Calculations on ordered Mg₀.₂Cd₀.₈S(132) (I4̄, no. 82) (top layer MgCd₄S₅, then MgCd₄S₅, from the bulk band edges) with DFT-HSE06 yield an E_vac − E_VBM of 6.73 eV.

With r2SCAN+rVV10 with HSE06 band edges, we obtain for Nd vacancy in TlNdS2 (R-3m) (in the growth that favours it most) (remark: further charges may be stable) a midgap formation energy of -0.34 eV.

With DFT-HSE06, we obtain for a selenium-site vacancy (V_Se) in ordered Cd₀.₂₅Zn₀.₇₅Se (P4̄m2, no. 115) (on the 2g position, fractional coordinates 0, 0.5, 0.14) (remark: further charges may be stable) a trap level E_t − E_v (2+/0) of 0.86 eV and a trap depth E_c − E_t (2+/0) of 1.25 eV.

With r2SCAN with HSE06 band edges, we obtain for a silicon-site vacancy (V_Si) in andalusite (Al₂SiO₅) (remark: further charges may be stable) a 0–0 transition energy for hole capture starting from charge state -2 of 3.50 eV, a Franck-Condon shift d_FC for capture of a hole by a center of charge -2 of 0.95 eV, a mean phonon energy of the q → q + 1 hole-capture transition with q = -2 of 80 meV, a lower bound on the electron–phonon coupling strength (Huang–Rhys S) for hole capture at defect charge -2 of 11.8, a classical barrier ΔE_b for non-radiative hole capture in the -2 charge state of 1.73 eV and a luminescence peak if a centre of charge -2 captures a hole radiatively of 2.56 eV.

Calculations on La₃BiSe₆(110) (Cmc2₁, no. 36) (top layer Se, then La) with r2SCAN+rVV10 yield a surface energy of 0.59 J m-2.

With r2SCAN with HSE06 band edges, we obtain for nickel on the vanadium site (Ni_V) in calcium metavanadate (C2/m, no. 12) a trap level E_t − E_v (−/2−) of 3.65 eV and a trap depth E_c − E_t (−/2−) of 0.86 eV.

With r2SCAN+U, we obtain for InTiVF₆(001) (C2/c, no. 15) (top layer a half layer of In, then 3 F) a surface energy of 0.07 J m-2.

Calculations on Ag vacancy in Ag2CdSnSe3S (Cm) with r2SCAN+rVV10 with HSE06 band edges yield a trap level E_t − E_v (0/−) of 0.05 eV and a trap depth E_c − E_t (0/−) of 0.77 eV.

With r2SCAN+rVV10, we obtain for AgAl₃As₂Te₂(114) (P4̄m2, no. 115) (top layer AlAsTe, then AgAl, from the bulk band edges) an electron affinity (EA) of 3.86 eV.

With r2SCAN+rVV10 with HSE06 band edges, we obtain for fluorine on the sulfur site (F_S) in MgCd₂Se₂S (Cmc2₁, no. 36) (in the growth limit that most favours this defect) (remark: further charges may be stable) a defect formation energy ΔH_D,q (q = +1, E_F = E_V) of -0.41 eV and a defect formation energy ΔH_D,q (q = -1, E_F = E_V) of 3.54 eV.

With r2SCAN with HSE06 band edges, we obtain for a barium-site vacancy (V_Ba) in BaZn₂O₃ (Immm, no. 71) (in the growth limit that most favours this defect) a midgap formation energy of 0.59 eV.

With r2SCAN+rVV10, we obtain for Ag₂GeTe₂Se(100) (Cmc2₁, no. 36) (top layer Te, then Ag) an average surface stress (f_xx + f_yy)/2 (positive in tension) of 0.0 N/m.